DFT results

intermetallic CeAu4Zn2 (I4/mmm, no. 139) | WC | near-Fermi-level density of states (DOS, window half-width ≈ 0.4 eV): 1.642 states/eV per atom | maximum atom-resolved spin moment: 0.000 Bohr magnetons
NiSi (nickel silicide) (Pmmn, no. 59), Pd at the Ni position, 1 in 16 | DFT-HSE06 | substitution energy E_sub: 0.07 eV